Calculated properties

The etch step ClF(g) → Cl (on the site's own Si) + F (on the site's own Si), with the surface's Si-Si (the named bond) and Si-F parted (the first reaction of ClF near the Si-Si back bond of (*Si)3SiF) on Si(111) with one F on each top Si atom (surface unit cell of 1.15 nm²) was studied in transition-state theory on HSE06-D3(BJ)//r2SCAN+rVV10 with a CCSD(T) cluster correction (remark: r2SCAN+rVV10 missed its lab check on barriers; another bond may react more easily), where its base-10 logarithm of the forward rate per unoccupied site in s⁻¹, from the gas at 1 Torr, 25 °C equals -11.6, its base-10 logarithm of the forward rate per unoccupied site in s⁻¹, from the gas at 1 Torr, 250 °C equals -5.3 and its base-10 logarithm of the forward rate per unoccupied site in s⁻¹, from the gas at 1 Torr, 600 °C equals -1.8.
The reaction O-SiMe3* + BCl3 → O-BCl2* + SiMe3Cl (inhibitor's displacement; following O-H* + SiMe3(NMe2) → O-SiMe3* + HNMe2; the grafted Si is bonded to one O of the surface) on α-cristobalite SiO$_2$(101) surface with a single-silanol density of 4.9 nm⁻² (surface cell area 1.63 nm²) was studied in transition-state theory on r2SCAN+rVV10 (remark: not checked against measurements), where its log10 of the rate in s⁻¹ per unoccupied site for gas-phase reactant at 1 Torr crossing the barrier at 100 °C equals -17.1, its log10 of the rate in s⁻¹ per unoccupied site for gas-phase reactant at 1 Torr crossing the barrier at 200 °C equals -13.6, its log10 of the rate in s⁻¹ per unoccupied site for gas-phase reactant at 1 Torr crossing the barrier at 300 °C equals -11.4, its log10 of the rate in s⁻¹ per unoccupied site for gas-phase reactant at 1 Torr crossing the barrier at 400 °C equals -9.7, its log10 of the rate coefficient in s⁻¹ for crossing the barrier out of the adsorbed state at 100 °C equals -13.0 and its log10 of the rate coefficient in s⁻¹ for crossing the barrier out of the adsorbed state at 200 °C equals -7.9.
The reaction SiH3CH3(g) → SiH2CH3* + H* (dissociative adsorption; SiH2CH3 goes to the Ge atom and H to the Si atom) at two neighbouring rebonded atoms at a step's foot (bare Si and bare Ge) on otherwise H-covered Si(001)-(2×1) with SB steps (rebonded) (surface cell area 4.73 nm²) was studied in transition-state theory on r2SCAN+rVV10 (remark: this method missed its lab check on barriers), where its log10 of the rate in s⁻¹ per unoccupied site for gas-phase reactant at 1 Torr crossing the barrier at 400 °C equals 4.1, its log10 of the rate in s⁻¹ per unoccupied site for gas-phase reactant at 1 Torr crossing the barrier at 600 °C equals 3.7, its log10 of the rate in s⁻¹ per unoccupied site for gas-phase reactant at 1 Torr crossing the barrier at 800 °C equals 3.4, its log10 of the rate in s⁻¹ per unoccupied site for gas-phase reactant at 1 Torr crossing the barrier at 1000 °C equals 3.3, its log10 of the rate coefficient in s⁻¹ for crossing the barrier out of the adsorbed state at 400 °C equals 10.9 and its log10 of the rate coefficient in s⁻¹ for crossing the barrier out of the adsorbed state at 600 °C equals 11.2.